formula & symmetry & case & functional & remark & result \\
\hline
Li$_6$FeCl$_8$ & Fm-3m & - & DFT-PBEsol & doubtful: the average over energy may be far from the value at the Fermi level itself, and can even change the other way & electronic density of states near the Fermi level (within about 0.4 eV) 0.279 states/eV per atom \\
ScNiSn & - & (100) slab, t ≈ 10 Å, outermost Sn atoms replaced with In & DFT-HSE06 & - & electronic density of states near the Fermi level (within about 0.2 eV) 0.465 states/eV per atom \\
MgSc2Ni & P4/mmm & (110) surface, 4.5 Å film & DFT (LDA) & doubtful: it includes the strain energy of another functional's geometry & surface energy γ 1.23 J m⁻² \\
CaY$_2$Al$_9$ & R-3m & neutral Y on the Ca site, cell size N$_{atoms}$ = 48 & WC & - & electronic density of states near the Fermi level (within about 0.4 eV) 0.473 states/eV per atom \\
Ti$_2$Sn$_3$S$_4$Se$_6$ & P1 & - & HSE06+D3(BJ) & - & theoretical widest band gap in the vicinity of the Fermi level 0.786 eV; theoretical energy of the lowest unoccupied state relative to the highest occupied state 0.786 eV \\
Nb$_2$Co$_2$In (1 0 1) & P4/mbm & d$_{slab}$ = 5.6 Å & BLYP & - & work function φ 3.32 eV \\
YbH$_2$O$_2$Cl (0 1 0) & P2$_1$/m & d$_{slab}$ = 7.0 Å & r2SCAN+D3(BJ) & 4f levels left out & IP 7.46 eV \\
BaCuAlSi$_2$ & I-4m2 & As atom occupying a Si lattice site, 1 in every 10 substituted & DFT-r2SCAN & - & energy of substitution -0.62 eV \\
YAg$_5$Al$_7$ & C2 & Cd atom occupying an Al lattice site (next to 6 Ag, 7 Al and 1 Y), 1 in every 14 substituted & MVS & - & electronic density of states near the Fermi level (within about 0.4 eV) 0.229 states/eV per atom \\
Ta$_5$NbW$_3$Ru$_3$ & Pm & neutral Ta on the Ru site (site 3 of 3), cell size N$_{atoms}$ = 24 & DFT-r2SCAN & - & electronic density of states near the Fermi level (within about 0.4 eV) 0.439 states/eV per atom \\
ZnSnAsSb & I2$_1$2$_1$2$_1$ & Cd atom occupying a Zn lattice site, 1 in every 10 substituted & TPSSh & doubtful & theoretical widest band gap in the vicinity of the Fermi level 0.314 eV; theoretical energy of the lowest unoccupied state relative to the highest occupied state 0.314 eV \\
CuZn2Al & I4/mmm & (100) surface, 3.8 Å film & DFT-r2SCAN & - & mean NN distance 2.532 Å; height difference between the highest and lowest nuclei in the film 2.220 Å; shortest interatomic distance 2.506 Å \\
RuPt (11-20) & R-3m & d$_{slab}$ = 6.8 Å & DFT-PBEsol & - & work function φ 4.99 eV \\
Ni$_2$CuAl$_4$ & R3m & neutral vacancy on the Ni sublattice (next to 6 Al and 6 Ni), cell size N$_{atoms}$ = 28 & DFT-PBEsol & - & electronic density of states near the Fermi level (within about 0.4 eV) 0.489 states/eV per atom \\
TiCo$_6$Sn$_6$ (10-11) & P6/mmm & d$_{slab}$ = 12.0 Å & BEEF-vdW & doubtful & work function φ 4.66 eV \\
Rb2NaHgF6 & Fm-3m & In substituting for Hg, 1 in 4 & DFT-r2SCAN & - & energy of substitution -6.78 eV \\
Sc4RuRh2Sn & R-3m & Zn substituting for Sn, 1 in 4 & BEEF-vdW & - & electronic density of states near the Fermi level (within about 0.4 eV) 0.548 states/eV per atom \\
In$_2$AlN$_2$As & Imm2 & Hg atom occupying an In lattice site, 1 in every 10 substituted & DFT-PBEsol & - & electronic density of states near the Fermi level (within about 0.4 eV) 0.086 states/eV per atom \\
Mg$_2$LaY$_2$ (0 0 1) & Cmcm & d$_{slab}$ = 11.0 Å & DFT-HSE06 & - & work function φ 3.34 eV \\
In3GaSe4 & Cm & Pb substituting for In (site 3 of 3), 1 in 12 & r2SCAN+rVV10 & doubtful & net magnetic moment of the simulation cell (spin only) 0.111 Bohr magnetons; largest on-site spin moment 0.014 Bohr magnetons \\
Sn$_2$Te$_5$ (0 1 0) & C2/m & d$_{slab}$ = 4.3 Å & DFT-r2SCAN & - & theoretical minimum direct band gap 1.278 eV \\
FeAl$_6$ & Cmcm & Ni atom occupying a Fe lattice site, 1 in every 4 substituted & DFT (LDA) & - & electronic density of states near the Fermi level (within about 0.4 eV) 0.398 states/eV per atom \\
Cu6Zn5Al & C2/m & - & DFT-r2SCAN & - & lattice parameter a 4.154 Å; cell parameter along the b axis 12.48 Å; c 5.789 Å \\
Sc$_2$CoAl$_8$ & P4/mmm & neutral Al self-interstitial, 33-site supercell, all Δμ = 0 relative to the elemental phases & DFT-HSE06 & doubtful: it includes the strain energy of another functional's geometry & formation energy 1.75 eV \\
Fe$_5$Co$_2$Pt$_2$Ni (1 1 0) & P4mm & d$_{slab}$ = 7.6 Å & DFT-HSE06 & - & magnetization M 2.16 μB per atom \\
double perovskite MgLa$_2$ZrO$_6$ (0 1 0) & - & d$_{slab}$ = 11.5 Å & DFT-HSE06 & - & theoretical minimum direct band gap 4.846 eV \\
Co$_3$Ga$_2$Al$_2$ (0001) & R-3m & d$_{slab}$ = 19.2 Å & DFT (LDA) & - & electronic density of states near the Fermi level (within about 0.2 eV) 0.739 states/eV per atom \\
MgTiCu$_4$In$_2$ & P4/mmm & - & DFT-HSE06 & - & electronic density of states near the Fermi level (within about 0.4 eV) 0.277 states/eV per atom \\
SiGe (0 0 1) & P4$_1$22 & slab thickness 6.9 Å, H-passivated & optB86b-vdW & - & electron affinity χ 3.65 eV \\
Zr$_3$Ti$_3$Au$_2$ & Pmm2 & neutral Ti on the Zr site (site 1 of 2), cell size N$_{atoms}$ = 32 & DFT-r2SCAN & - & electronic density of states near the Fermi level (within about 0.4 eV) 1.010 states/eV per atom \\
MnFe & P-3m1 & - & RPA@PBEsol & doubtful: it includes the strain energy of another functional's geometry & ΔE$_{mix}$ vs. P6/mmm Fe and P6/mmm Mn -4.424 meV atom⁻¹ \\
Sc$_4$Zr$_5$ & I4/mmm & - & DFT-HSE06 & - & electronic density of states near the Fermi level (within about 0.2 eV) 1.021 states/eV per atom \\